Simulation summary

Calculations on Zr5Co intermetallic [#123] (sheared by +1.5% between the [100] and [001] axes) with PBEsol yield a density of states within about 0.2 eV of the Fermi level of 1.087 states/eV per atom, an energy relative to the unstrained cell of 0.660 meV/atom and a shear stress of 0.704 GPa.
With CHGNet 0.3.0+D3(BJ) (machine-learned potential), we obtain for Nb2O2IBr3 [P1] (+3% uniaxial strain along [010], other dimensions held) a lowest optical phonon at the zone centre (negative if imaginary) of 31.07 cm⁻¹.
With PBEsol, we obtain for GaAlZn2Ag2Se6 [#1] (remark: without LO-TO splitting) a top optical phonon of 372 cm-1.
Calculations on potassium scandium oxide (KScO2) [#160] with HSE06 yield a calculated band gap of 5.61 eV.
Calculations on indium aluminum phosphide (InAlP2) [#160] with HSE06 yield a calculated smallest direct gap of 2.267 eV. Measurements on Al0.5In0.5P (alloy, F-43m) find a smallest direct gap of 2.61 eV (film, 6e+17 carriers per cm³, p-type cladding layer in laser structure, photoreflectance).
With r2SCAN, we obtain for Ti6IrBi intermetallic [#200] ((001) biaxial strain, ε = +1%) a lowest optical phonon at the zone centre (negative if imaginary) of 92.73 cm⁻¹.
Calculations on molybdenum cobalt phosphide (Mo2CoP) [#38] with r2SCAN yield a calculated band gap of 0.00 eV.
With SevenNet-l3i5 (machine-learned potential), we obtain for Ag2YLaSr2Se6 [#8] a shear modulus (Hill average) of 20.01 GPa, a Young's modulus (Hill average) of 52.62 GPa, a Poisson's ratio (Hill average) of 0.315, a longitudinal speed of sound in a polycrystal of 3.671 km/s, a transverse speed of sound in a polycrystal of 1.908 km/s and an elastic Debye temperature of 210.6 K.
With r2SCAN+D3(BJ), we obtain for strontium silver selenide (SrAg2Se2) [#139] a calculated smallest direct gap of 0.998 eV.
With PBEsol, we obtain for ZnInAl3 intermetallic [#8] a lowest optical phonon at the zone centre (negative if imaginary) of 69.42 cm⁻¹.
Calculations on Zn2Hg2Se3Te [#8] (lattice parameters set to Cd2Zn2Se3Te values) with PBEsol yield a lowest optical phonon at the zone centre (negative if imaginary) of 21.20 cm⁻¹.
With SCAN, we obtain for VFeCoGa intermetallic [#216] ((001) biaxial strain, ε = -0.8%) a net moment of 0.25 μB/atom.